DFT results

Calculations on Pt_Zn in wurtzite zinc monoxide (total spin moment of 1 μB in the +1 charge state and 0 μB in the 0 charge state) with HSE06 hybrid DFT (remark: the spin is unsure) yield a transition level ε(0/1+) measured from the VBM of 1.83 eV and a transition level ε(0/1+) measured down from the CBM of 0.71 eV.
Calculations on decomposition of Zr(CH3)Cl3* to ZrCl3* + CH3* on D0₂₃-structured (I4/mmm) ZrAl3(110) with Al termination with optB88-vdW//rev-vdW-DF2 (remark: the same calculation in rev-vdW-DF2 missed its lab check; the saddle has no imaginary mode on a rigid slab) yield a transition-state energy relative to the adsorbed reactant of 0.69 eV.
With transition-state theory with Eckart tunneling on ωB97M-V//ωB97X-D3(BJ), we obtain for the gas-phase reaction MoO2Br2 + Si(NH2)(OSiH3)3 → MoO(OSi(OSiH3)3)(NH2)Br2 (second reactant: a molecular model of an amino group on oxide; surface modeled: silicon oxynitride) (remark: not checked against measurements; another of the model's groups binds in the highest saddle, which may lie too low) a decadic logarithm of the fraction of reactive collisions in the infinite-pressure limit at 100 °C of -11.4, a decadic logarithm of the fraction of reactive collisions in the infinite-pressure limit at 200 °C of -10.9, a decadic logarithm of the fraction of reactive collisions in the infinite-pressure limit at 300 °C of -10.6 and a decadic logarithm of the fraction of reactive collisions in the infinite-pressure limit at 400 °C of -10.4.
Calculations on K_Ga in beta-gallium sesquioxide (charge +1, spin 3/2, on the Ga site with 4 O at a mean 1.84 Å, about C1 symmetry, nucleus: Ga with 6 O at 1.93 to 2.09 Å, 1.98 Å from the atom with the most spin) with HSE06 hybrid DFT (remark: a lower, rearranged state exists; the isotropic part lacks core polarization) yield an isotropic hyperfine parameter a(⁶⁹Ga) of -28.6 MHz and a dipolar hyperfine coupling T(⁶⁹Ga) (A∥ = A_iso + 2T) of 0.12 MHz.
With r2SCAN meta-GGA, we obtain for an O atom (bonded to 1 Ga and 2 Zn; to 1 Ga and 3 Zn without the defect; 1.71 Å from the defect) at interstitial H (charge +1; as a hydroxyl; nearest metals Zn at 2.3 Å, Zn at 2.4 Å, Ga at 2.5 Å, Zn at 2.8 Å and Zn at 3.0 Å) in amorphous Ga-Zn oxide (Ga:Zn = 1:2) (remark: such values missed their lab check; a learned potential made the glass) a C_Q (e²qQ/h) of ¹⁷O of 3.51 MHz and an electric-field-gradient (EFG) asymmetry η of 0.40.
With rev-vdW-DF2, we obtain for an ordered monolayer of the carboxylic acid C13H10O2 (R-COOH → RCOO* + ½ H2, R = biphenyl-4-yl) on bare (111)-oriented nickel surface (remark: not checked against measurements; a small difference, which magnifies errors) a reaction energy per additional molecule as coverage goes from 3.21 to 3.85 nm⁻² (negative if favourable) of -2.1 eV and a reaction energy per additional molecule as coverage goes from 3.85 to 4.81 nm⁻² (negative if favourable) of -1.5 eV.
Calculations on Ta_Zn in zinc-blende ZnS in #216 with r2SCAN with HSE06 band edges yield a highest stable charge state of 3 e and a lowest thermodynamically stable charge state of 0.00 e.
Calculations on an additional Cl atom in a-Ru80P20 (in one cell, at the highest saddle of the easiest endless path, with nearby atoms Ru 2.20, Ru 2.24, Ru 2.24, Ru 2.27, Ru 2.29, Ru 2.74 Å away) with r2SCAN meta-GGA (remark: a learned potential made the glass; no mode is imaginary here, as the unstable one also moves the host) yield a vibration frequency of the softest of the three chlorine modes in a static host of 263 cm-1, a median of the three chlorine vibration frequencies in the frozen-host approximation of 371 cm-1 and a Cl vib. freq. (highest of 3, fixed host) of 398 cm-1.
Calculations on a Ga atom (neighbours O at 1.82, 1.84, 1.85 and 1.88 Å; nearest metal Zn at 2.84 Å; 3.35 Å from the defect) at an O vacancy (charge +2; the missing O was bonded to 1 Ga and 3 Zn; nearest metals Zn at 2.2 Å, Ga at 2.3 Å, Zn at 2.5 Å, Zn at 2.6 Å and Ga at 3.1 Å) in amorphous In-Ga-Zn-O (In:Ga:Zn = 1:3:6) with r2SCAN ΔSCF (remark: not checked against measurements; a learned potential made the glass; includes a lasting rearrangement of the glass; without the cell's charged background, about 0.2 eV higher per unit of positive charge) yield a core-electron binding energy shift ΔCEBE of Ga 2p from the Ga mean in the defect-free film of -0.11 eV.
Calculations on the (C_O + Nb_Hf) complex in monoclinic hafnium(IV) oxide in #14 (charge 0, spin 1/2, on the O site with 4 Hf at a mean 2.20 Å, about C1 symmetry, nucleus: O with 3 Hf at 2.12 to 2.26 Å and 1 Nb at 2.30 Å, 2.61 Å from the atom with the most spin) with DD-PBE0 on HSE06 geometries (remark: this charge is never the stable one) yield a ¹⁷O A_iso of -15.8 MHz, an axial component of the ¹⁷O hyperfine tensor, (A∥ − A_iso)/2 of -4.80 MHz, a ¹⁷O nuclear quadrupole coupling e²Qq/h of -1.50 MHz and a net unpaired spin inside the atomic Voronoi polyhedron of 0.030 electrons.
With TASK on r2SCAN geometries, we obtain for sulfur-doped P6₃mc InN with 1.39% substitution on the nitrogen sublattice (4.5×10²⁰ dopant atoms/cm³) (periodic neutral impurities, r2SCAN lattice of the undoped host, spin-orbit coupling neglected) (remark: not checked against measurements) a Fermi level relative to the conduction band minimum in the rigid-band model of the undoped host with the same number of electrons of 1.173 eV and a DOS at the Fermi level in the rigid-band approximation (undoped host, same electron density) of 9.7e+20 per eV per cm³.
With HISS, we obtain for an As vacancy near the Al2O3/In-terminated InAs(001) interface (2.0 Å into the InAs from interface 1, the upper cation-terminated (001) face of InAs against Al2O3, at a site bonded to 4 In, Fermi level at the VBM of InAs, against grey As) (remark: one site in one model; includes a wider rearrangement of the stack; the defect moves or rebonds away from this site; not converged with the cell's size; not checked against measurements) a formation energy, charge state +3 of 0.35 eV and a formation energy, charge state +2 of 0.89 eV.
Calculations on Ni_Zr in monoclinic zirconium(IV) oxide (charge +2, spin 1, about C1 symmetry, nucleus: Ni with 6 O at 1.84 to 2.00 Å, part of the defect, 1.92 Å from the atom with the most spin) with PBEsol on HSE06 geometries (remark: transition-metal guests' couplings missed their lab check; a lower, rearranged state exists; the orbital term is left out, and may be large) yield an axial nickel-61 hyperfine coupling constant b (convention A∥ = a + 2b) of 2.18 MHz.
Calculations on nitrogen interstitial in the subsurface region of Al3Ti(110) (Al-terminated) (N in its lowest-energy position at depths up to 2.15 Å, 1.4 atoms nm⁻²) with rev-vdW-DF2 yield a vertical position of N above the clean surface's outermost atoms of -2.61 Å, a shortest N–Ti distance of 1.97 Å, a shortest N–Al distance of 1.99 Å and a Bader charge on N of -2.27 e.
Calculations on SnO2 (P42/mnm) with I on 2.08% of the O sites (1.1×10²¹ cm⁻³) (periodic array of neutral dopants, at the undoped r2SCAN lattice, site symmetry m, no spin-orbit coupling) with r2SCAN meta-GGA (remark: not checked against measurements; another form is close in energy, and other methods may prefer it) yield a doped-to-undoped band velocity ratio at the Fermi surface, corrected for supercell band folding of 0.99, a Bloch character of the unfolded band at the Fermi energy of 91 %, an I character of the band at the Fermi surface of 2.6 % and a Fermi-surface band character from the original atom on the dopant site, before substitution of 1.0 %.
Calculations on a Cl atom (bonded to W) of intact adsorbed WOCl4 on bare (111)-oriented iridium surface (adsorbed at a surface density of 0.98 × 10¹⁴ per cm²) with r2SCAN ΔSCF on r2SCAN+rVV10 geometries (remark: its lab check passed, but had no case like this; partly dissociated, with a bond stretched by over 18%; at best metastable, as a reacted form is lower; a charge-transfer final state, so the main line may lie higher) yield a BE(Cl 2p3/2) relative to the Fermi edge with single-line experimental calibration of 198.02 eV.